r2SCAN predicts that ordered W0.375Mo0.625N in #164 (at 3 GPa) has a lattice parameter along the a axis of 2.842 angstrom, a lattice constant c of 22.91 angstrom, a density ρ of 11.85 g/cm^3, an average nearest-neighbor distance ⟨dNN⟩ of 2.153 angstrom, a shortest center-to-vertex distance in the Mo coordination polyhedron of 2.141 angstrom and a longest Mo bond length in the first coordination shell of 2.247 angstrom.